Task: estimate the r2SCAN+rVV10 result for La8Sb3P3 (C2).
Answer: resistivity times mean free path along worst axis 51.0 ×10⁻¹⁶ Ω m² and spin polarisation of current -12 %

Task: estimate the r2SCAN result for Rh5PdPt6 (Immm).
Answer: resistivity times mean free path along worst axis 7.08 ×10⁻¹⁶ Ω m² and spin polarisation of current -2 %

Task: estimate the r2SCAN result for Cr3CoN (Cmcm).
Answer: resistivity times mean free path along worst axis 39.0 ×10⁻¹⁶ Ω m²

Task: estimate the r2SCAN result for Ni₅Si₂Y (Immm, no. 71).
Answer: resistivity times mean free path along worst axis 21.3 ×10⁻¹⁶ Ω m²

Task: estimate the r2SCAN result for zirconium nickel tin (P6₃mc, no. 186).
Answer: resistivity times mean free path along worst axis 113 ×10⁻¹⁶ Ω m²

Q: What does r2SCAN give for Ca₂Ni₇P₃Sc (I4̄m2, no. 119)?
A: The resistivity times mean free path along worst axis is 100 ×10⁻¹⁶ Ω m².

Task: estimate the r2SCAN result for AuGa₂La (Cmcm, no. 63).
Answer: resistivity times mean free path along worst axis 31.8 ×10⁻¹⁶ Ω m²

Task: estimate the r2SCAN result for Cr₃V (Immm, no. 71).
Answer: resistivity times mean free path along worst axis 17.8 ×10⁻¹⁶ Ω m²

Q: What does r2SCAN give for AgLa₂Mg₁₆ (R3m, no. 160)?
A: The resistivity times mean free path along worst axis is 28.5 ×10⁻¹⁶ Ω m².

Q: What does r2SCAN give for Mg3Zn (Cmcm)?
A: The resistivity times mean free path along worst axis is 14.1 ×10⁻¹⁶ Ω m².

Task: estimate the r2SCAN result for B₅Ba₂Fe₃ (C2, no. 5).
Answer: resistivity times mean free path along worst axis 54.3 ×10⁻¹⁶ Ω m²

Q: What does r2SCAN give for Al₄GePt (P4/mmm, no. 123)?
A: The resistivity times mean free path along worst axis is 28.6 ×10⁻¹⁶ Ω m².

Task: estimate the r2SCAN result for AgGa3Al4 (Imm2).
Answer: resistivity times mean free path along worst axis 9.33 ×10⁻¹⁶ Ω m²

Task: estimate the r2SCAN result for In₂Mg₈Pd (I4/mmm, no. 139).
Answer: resistivity times mean free path along worst axis 24.2 ×10⁻¹⁶ Ω m²

Task: estimate the r2SCAN result for La2AuZn3Al4 (P-4m2).
Answer: resistivity times mean free path along worst axis 20.7 ×10⁻¹⁶ Ω m²

Q: What does r2SCAN give for Hf3Cu4Ga2 (C2/m)?
A: The resistivity times mean free path along worst axis is 20.8 ×10⁻¹⁶ Ω m².

Task: estimate the r2SCAN result for ErMn12 (I-4m2).
Answer: resistivity times mean free path along worst axis 138 ×10⁻¹⁶ Ω m²

Task: estimate the r2SCAN result for Fe₄Ga₃V (Fmmm, no. 69).
Answer: resistivity times mean free path along worst axis 38.7 ×10⁻¹⁶ Ω m²

Task: estimate the r2SCAN result for YCu2In5 (Immm).
Answer: resistivity times mean free path along worst axis 24.6 ×10⁻¹⁶ Ω m²

Task: estimate the r2SCAN result for CeGeOSe₂ (P2₁/m, no. 11).
Answer: resistivity times mean free path along worst axis 59.8 ×10⁻¹⁶ Ω m² and spin polarisation of current -40 %

Q: What does r2SCAN give for Ti3Nb2Ga (P-3m1)?
A: The resistivity times mean free path along worst axis is 24.6 ×10⁻¹⁶ Ω m².

Task: estimate the r2SCAN result for CuLaSn₃ (Cmmm, no. 65).
Answer: resistivity times mean free path along worst axis 49.9 ×10⁻¹⁶ Ω m²

Q: What does r2SCAN give for MoSn₃V₁₂ (Pmmm, no. 47)?
A: The resistivity times mean free path along worst axis is 23.1 ×10⁻¹⁶ Ω m².

Q: What does r2SCAN give for Al₄CoNiY₂ (Amm2, no. 38)?
A: The resistivity times mean free path along worst axis is 25.1 ×10⁻¹⁶ Ω m².